DFT results

Formula  Symmetry  Case  Functional  Remark  Proportion of the vibrational mode's kinetic energy localised on one carbon atom 1.42 Å from the defect's carbon  Fractional contribution of the defect's carbon atom to the kinetic energy of the mode  Fractional contribution to the mode kinetic energy from a Si neighbour 1.71 Å away from the C of the defect  Proportion of the vibrational mode's kinetic energy localised on one carbon atom 1.34 Å from the defect's carbon
4H-SiC  P63mc  interstitial C next to interstitial N, 4H polytype, charge +1, Cs symmetry, local vibrational mode: the 4th highest of 5, mainly a stretch of Si-C  r2SCAN meta-GGA  may lie within the host's longitudinal optical band  0.34  0.17  0.16  0.08